Crystal & Symmetry & Case & Theory & Remark & Result & experiment \\
\hline
monoclinic K$_2$Sc$_2$SnS$_6$ & C2/m & at 300 K & r2SCAN+rVV10 & - & median group velocity of heat-carrying phonons along the direction of highest thermal conductivity 2.3 km s⁻¹; κ-weighted median phonon lifetime for transport along the most conductive direction 7.3 ps & - \\
rhombohedral CaPd(BO$_3$)$_2$ & R-3 & - & r2SCAN & - & E$_f$ -2.18 eV atom⁻¹ & - \\
orthorhombic K$_2$Be$_2$Si$_6$O$_{15}$ & Cmc2$_1$ & - & r2SCAN & signs depend on the cell's orientation & Pockels tensor component r$_{23}$ -0.20 pm/V; Pockels tensor component r$_{51}$ 0.07 pm/V; Pockels tensor component r$_{13}$ 0.06 pm/V; Pockels tensor component r$_{42}$ 0.06 pm/V; Pockels tensor component r$_{33}$ 0.03 pm/V & - \\
orthorhombic magnesium germanium nitride & Pna2$_1$ & at 600 K & r2SCAN & - & a-axis phonon thermal conductivity κ$_{ph}$ 27 W/(m K); b-axis lattice thermal conductivity 28 W/(m K); lattice thermal conductivity along [001] 29 W/(m K) & - \\
monoclinic ordered LaIn$_{0.5}$Ga$_{0.5}$O$_3$ & P2$_1$/c & - & r2SCAN & - & root-mean-square displacement of La along one axis at 0 K 0.034 angstrom; root-mean-square displacement of In along one axis at 0 K 0.031 angstrom; root-mean-square displacement of Ga along one axis at 0 K 0.036 angstrom; root-mean-square displacement of O along one axis at 0 K 0.058 angstrom & - \\
wurtzite-stannite Cu2ZnGeS4 & Pmn21 & - & r2SCAN & signs depend on the cell's orientation & Pockels tensor component r$_{33}$ -3.90 pm/V; Pockels tensor component r$_{23}$ 1.75 pm/V; Pockels tensor component r$_{42}$ 1.12 pm/V; Pockels tensor component r$_{51}$ 0.43 pm/V; Pockels tensor component r$_{13}$ 0.10 pm/V & - \\
NaBaP & P-62m & - & r2SCAN+rVV10 & - & E_above_hull 0.0 meV per atom; crystal binding energy relative to isolated atoms 3.29 eV atom⁻¹; density 3.77 g/cm^3 & - \\
tetragonal ZnIn$_2$GeN$_4$ & I-42m & free holes & r2SCAN+SOC & The undoped crystal's own electrons and holes change the coefficient by 10 μV/K or more up to 10¹⁹ per cm³ at 900 K, and the second set's often at heavier doping and lower temperature too. Those values hang on the gap, and on giving electrons and holes the same relaxation time. r2SCAN usually makes a gap too narrow. HSE06 gives these bands a gap of 1.54 eV & S at carrier concentration 1e+18 cm⁻³ and T = 300 K 613 uV/K; S at carrier concentration 1e+19 cm⁻³ and T = 300 K 417 uV/K; S at carrier concentration 1e+20 cm⁻³ and T = 300 K 238 uV/K; S at carrier concentration 1e+21 cm⁻³ and T = 300 K 110 uV/K & - \\
wurtz-stannite Cu$_2$CdSiS$_4$ & - & - & r2SCAN & - & single-crystal elastic constant C11 125 GPa; single-crystal elastic constant C12 63.0 GPa; single-crystal elastic constant C13 55.1 GPa; single-crystal elastic constant C22 116 GPa; single-crystal elastic constant C23 49.7 GPa; single-crystal elastic constant C33 151 GPa & - \\
CsTiP2O7 & P21/c & - & r2SCAN+U and HSE06 & - & frequency of the most intense IR-active phonon 1112 cm-1; intensity of the strongest IR band 1597 km/mol; summed IR intensity ΣI_IR 9811 km/mol; largest ω$_{LO}$ among the polar modes 1243 cm-1 & - \\
hexagonal bismuth tellurochloride & P6$_3$mc & free holes & r2SCAN+SOC & The undoped crystal's own electrons and holes change the coefficient by 10 μV/K or more up to 10¹⁸ per cm³ at 600 K and up to 10¹⁹ at 900 K, and the second set's often at heavier doping and lower temperature too. Those values, of which some even have their sign reversed, hang on the gap, and on giving electrons and holes the same relaxation time. r2SCAN usually makes a gap too narrow. HSE06 gives these bands a gap of 0.78 eV & S at carrier concentration 1e+18 cm⁻³ and T = 300 K 398 uV/K; S at carrier concentration 1e+19 cm⁻³ and T = 300 K 203 uV/K; S at carrier concentration 1e+20 cm⁻³ and T = 300 K 71 uV/K; S at carrier concentration 1e+21 cm⁻³ and T = 300 K 37 uV/K & - \\
rhombohedral GaSiTe & R-3m & at 600 K & r2SCAN+rVV10 & - & a-axis lattice thermal conductivity of a single 100 nm grain 8.9 W/(m K); intragrain lattice thermal conductivity along b for a grain size of 100 nm 8.9 W/(m K); intragrain lattice thermal conductivity along c for a grain size of 100 nm 0.60 W/(m K) & - \\
monoclinic FeNbO$_3$F & P2$_1$/m & - & r2SCAN+U & - & phonon free energy at 50 K 63 meV per atom; phonon free energy at 100 K 61 meV per atom; phonon free energy at 200 K 51 meV per atom; phonon free energy at 298 K 33 meV per atom; phonon free energy at 600 K -60 meV per atom; phonon free energy at 1000 K -239 meV per atom & - \\
tetragonal ordered Ba$_{0.5}$Sr$_{0.5}$CuSF & P4mm & - & r2SCAN & - & specific heat capacity at constant volume c$_V$ (T = 298 K) 0.411 J/g·K & - \\
tetragonal ordered CdGe$_{0.5}$Si$_{0.5}$As$_2$ & I-4 & at 600 K & r2SCAN+rVV10 & - & a-axis phonon thermal conductivity κ$_{ph}$ 3.1 W/(m K); b-axis lattice thermal conductivity 3.1 W/(m K); lattice thermal conductivity along [001] 2.8 W/(m K) & - \\
LaNbO4 & Cmc21 & - & r2SCAN & - & clamped-ion dielectric permittivity ε(∞) 5.01; optical refractive index 2.24; birefringence magnitude 0.094; electronic zero-frequency reflectivity R(0) 0.146; α$_{el}$ 11.2 Å³ per formula unit; largest ω$_{LO}$ among the polar modes 838 cm-1 & LaNbO4 (C2/c): refractive index = 2.087 (at 589 nm, least principal value) \\